1. Ta₂Ti₂N₃ (#139): PET-OMat-S (machine-learned potential) energy of formation -1.36 eV per atom
2. YCaB₂O₆ (#148): BLYP energy of formation -3.04 eV per atom
3. Na2FeSnS4 (Fmm2), on the lattice of Ag2FeSnS4: HSE06 hybrid DFT largest spin moment on one atom 3.398 μB
4. GaLuB₂O₆ (#148), biaxially strained by +3% in the (0001) plane, cell otherwise fixed: r2SCAN meta-GGA mean electron mass 0.56 electron masses